Simulation summary

[PBEsol] Zn2Hg2Se3Te in Pm, at 6 GPa: maximum first-shell bond length around tellurium = 2.726 Å, volumetric change = -10.37 %
[PBEsol] Ge₂Bi₂Te₅ in Cm, no. 8, +1% biaxial strain in the (010) plane: maximum first-shell bond length around tellurium = 3.312 Å, out-of-plane strain normal to (010) = -0.094 %
[PBE+D3(BJ)] WMoTe4 in P21/m, +1.2% uniaxial strain along [100]: maximum first-shell bond length around tellurium = 2.832 Å, mean lateral strain ε_lat = -0.398 %
[PBE+D3(BJ)] TiMoTe₄ in P2₁/m, no. 11, +1.5% biaxial strain in the (001) plane: maximum first-shell bond length around tellurium = 2.837 Å, out-of-plane strain normal to (001) = -1.293 %
[r²SCAN+D3(BJ)] ordered GaTe₀.₂₅Se₀.₇₅ in P2/m, no. 10, +3% biaxial strain in the (001) plane: maximum first-shell bond length around tellurium = 2.669 Å, out-of-plane strain normal to (001) = -1.724 %
[PBEsol] ordered FeS₀.₂₅Te₀.₇₅ in Pmm2, no. 25: maximum first-shell bond length around tellurium = 2.554 Å
[rVV10] ordered GeS₀.₂₅Te₀.₂₅Se₀.₅ in Pm, no. 6, -0.5% biaxial strain in the (001) plane: maximum first-shell bond length around tellurium = 2.867 Å, out-of-plane strain normal to (001) = 0.315 %
[PBE+D3(BJ)] BiSbSeTe₂ in C2/m, no. 12, +3% biaxial strain in the (100) plane: maximum first-shell bond length around tellurium = 3.104 Å, out-of-plane strain normal to (100) = -3.295 %
[PBEsol] Ge₂Sb₂Te₅ in Cm, no. 8, +1.2% uniaxial strain along [001]: maximum first-shell bond length around tellurium = 3.239 Å, mean lateral strain ε_lat = -0.171 %
[PBE+D3(BJ)] ordered W₀.₇₅Mo₀.₂₅Te₂ in Pm, no. 6, at 1 GPa: maximum first-shell bond length around tellurium = 2.808 Å, volumetric change = -1.980 %
[r²SCAN+D3(BJ)] ordered WSe₁.₇₅Te₀.₂₅ in Pm, no. 6, -0.8% biaxial strain in the (001) plane: maximum first-shell bond length around tellurium = 2.702 Å, out-of-plane strain normal to (001) = 0.354 %
[PBE+D3(BJ)] InVTe₄ in P2/m, no. 10, +0.75% biaxial strain in the (001) plane: maximum first-shell bond length around tellurium = 2.962 Å, out-of-plane strain normal to (001) = -0.558 %
[PBE] orthorhombic RuTe₂, +1.2% uniaxial strain along [100]: maximum first-shell bond length around tellurium = 2.952 Å, mean lateral strain ε_lat = -0.327 %
[PBEsol] InCuOTe in Pmm2, no. 25, at 1 GPa: maximum first-shell bond length around tellurium = 2.788 Å, volumetric change = -1.415 %
[r2SCAN] ordered InTe₀.₅S₀.₅ in Fmmm, no. 69, +3% biaxial strain in the (010) plane: maximum first-shell bond length around tellurium = 2.836 Å, out-of-plane strain normal to (010) = -1.911 %
[PBE+D3(BJ)] TiPtTe₄ in P2/m, no. 10, at 4 GPa: maximum first-shell bond length around tellurium = 2.748 Å, volumetric change = -6.362 %
[PBE+D3(BJ)] WMo₂VTe₈ in Pm, no. 6, +2.4% biaxial strain in the (001) plane: maximum first-shell bond length around tellurium = 2.853 Å, out-of-plane strain normal to (001) = -1.682 %
[rev-vdW-DF2] Ge₂BiSb₃Te₈ in Pm, no. 6, -0.8% biaxial strain in the (001) plane: maximum first-shell bond length around tellurium = 3.266 Å, out-of-plane strain normal to (001) = 0.920 %
[PBEsol] Sn₃Sb₂Te₆ in C2/m, no. 12, +1% biaxial strain in the (010) plane: maximum first-shell bond length around tellurium = 3.197 Å, out-of-plane strain normal to (010) = -0.161 %
[PBE] ordered In₀.₅Ga₀.₅Se₀.₂₅Te₀.₇₅ in Fmm2, no. 42, +1.5% uniaxial strain along [010]: maximum first-shell bond length around tellurium = 2.685 Å, mean lateral strain ε_lat = -0.297 %
[PBE+D3(BJ)] Mo2S3Te in Imm2: maximum first-shell bond length around tellurium = 2.709 Å
[PBEsol] ordered CdS₀.₅Se₀.₂₅Te₀.₂₅ in Pm, no. 6, at 0.5 GPa: maximum first-shell bond length around tellurium = 2.790 Å, volumetric change = -0.914 %
[r²SCAN+D3(BJ)] HfZrSe2Te2 in P2/m, +1.2% uniaxial strain along [001]: maximum first-shell bond length around tellurium = 2.906 Å, mean lateral strain ε_lat = -0.204 %
[r²SCAN+D3(BJ)] WTe2 in Pmn21, -1.2% biaxial strain in the (001) plane: maximum first-shell bond length around tellurium = 2.807 Å, out-of-plane strain normal to (001) = 1.157 %